First-principles data

| Formula | Symmetry | System | Method | Result |
|---|---|---|---|---|
| LaInS2 | R3m | - | SCAN0 | computed band-gap energy 2.9 eV |
| rutile HfO2 | - | P = 2.5 GPa | r²SCAN | lowest optical-branch frequency at the BZ center (negative for an imaginary mode) 96.97 cm-1 |